[GGA-PBEsol] Hg₂SSe (P3m1) (remark: doubtful): volume = 27.3 Å³ per atom
[GGA-PBEsol] AsGa₂AlN₄ (Pm): volume = 12.0 Å³ per atom